Computed values

rev-vdW-DF2 predicts that the MoO(OH)I₂* fragmentation step giving MoOI₂* + OH* on an Mo(321) slab (remark: this method missed its lab check; a bond is so stretched that an adsorbate may be little more than its pieces; the barrier may be far too high, as the path may not begin at the reactant's lowest pose) has a transition-state energy relative to the adsorbed reactant of 0.42 eV.
r²SCAN+rVV10 gives HfO₂:Er (6.25 cat%) in the monoclinic P21/c phase with compensating V_O on 1.56% of sites (zero external stress, random alloy modelled by one Hf₃₀Er₂O₆₃ SQS) (remark: not checked against measurements) a relative energy with respect to the ferroelectric Pca2_1 phase of -35.0 meV per formula unit.